Q: What does PBE0-D3(BJ)//ωB97X-D3(BJ) give for the gas-phase dissociation TiCpH3 → TiCpH2 + H (remark: not checked against measurements)?
A: The bond dissociation energy at 0 K is 2.25 eV.

Task: estimate the PBE0-D3(BJ)//ωB97X-D3(BJ) result for the gas-phase dissociation ZrCl2(NH2)2 → ZrCl(NH2)2 + Cl (remark: not checked against measurements).
Answer: bond dissociation energy at 0 K 5.04 eV

Q: What does CCSD(T)//ωB97X-D3(BJ) give for the gas-phase dissociation POBr2 → POBr + Br (remark: not checked against measurements)?
A: The bond dissociation energy at 0 K is 0.97 eV.

Q: What does r2SCAN-D4//ωB97X-D3(BJ) give for bond scission in a free FeH(CO)$_{2}$ molecule to form FeH(CO) and CO (remark: not checked against measurements; a ground state's spin is unsure)?
A: The bond dissociation energy at 0 K is 0.96 eV.

Task: estimate the ωB97M-V//ωB97X-D3(BJ) result for the gas-phase dissociation HfCl2(NMe2) → HfCl(NMe2) + Cl (remark: not checked against measurements; the spin-orbit correction may lower a closed shell slightly too much).
Answer: bond dissociation energy at 0 K 5.16 eV

Q: What does B2GP-PLYP-D3(BJ)//ωB97X-D3(BJ) give for the gas-phase dissociation GaCpMe → GaMe + Cp (remark: not checked against measurements)?
A: The bond dissociation energy at 0 K is 1.33 eV.

Task: estimate the r2SCAN-D4//ωB97X-D3(BJ) result for the gas-phase dissociation InCl2(OCH2CF3) → InCl2 + OCH2CF3 (remark: not checked against measurements).
Answer: bond dissociation energy at 0 K 2.92 eV

Q: What does CCSD(T)//ωB97X-D3(BJ) give for gas-phase AsH$_{3}$ fragmenting into AsH$_{2}$ and atomic hydrogen (remark: not checked against measurements)?
A: The bond dissociation energy at 0 K is 3.11 eV.

Q: What does r2SCAN-D4//ωB97X-D3(BJ) give for gas-phase MoO$_{2}$H fragmenting into Mo(O)H and atomic oxygen (remark: not checked against measurements)?
A: The bond dissociation energy at 0 K is 6.68 eV.

Task: estimate the CCSD(T)//ωB97X-D3(BJ) result for bond scission in a free BCl$_{2}$(OSiH$_{3}$) molecule to form BCl$_{2}$ and SiH$_{3}$O (remark: not checked against measurements).
Answer: bond dissociation energy at 0 K 6.45 eV

Task: estimate the B2GP-PLYP-D3(BJ)//ωB97X-D3(BJ) result for the gas-phase dissociation tBuNHNH2 → (CH3)2CNHNH2 + CH3 (parent molecule: tert-butylhydrazine) (remark: not checked against measurements).
Answer: bond dissociation energy at 0 K 3.33 eV

Q: What does r2SCAN-D4//ωB97X-D3(BJ) give for the gas-phase dissociation InMe2(NHtBu) → InMe(NHtBu) + CH3 (remark: not checked against measurements)?
A: The bond dissociation energy at 0 K is 2.44 eV.

Task: estimate the PBE0-D3(BJ)//ωB97X-D3(BJ) result for the gas-phase dissociation AlF(OH) → AlF + OH (remark: not checked against measurements).
Answer: bond dissociation energy at 0 K 3.29 eV

Q: What does PBE0-D3(BJ)//ωB97X-D3(BJ) give for the gas-phase dissociation Co(SiH3)(CO)4 → Co(SiH3)(CO)3 + CO (remark: not checked against measurements)?
A: The bond dissociation energy at 0 K is 1.60 eV.

Q: What does ωB97M-V//ωB97X-D3(BJ) give for the gas-phase dissociation TiF4(py) → TiF4 + pyridine (py: pyridine) (remark: not checked against measurements)?
A: The bond dissociation energy at 0 K is 0.84 eV.

Task: estimate the B2GP-PLYP-D3(BJ)//ωB97X-D3(BJ) result for the gas-phase dissociation TiMeF2 → TiF2 + CH3 (remark: not checked against measurements).
Answer: bond dissociation energy at 0 K 2.71 eV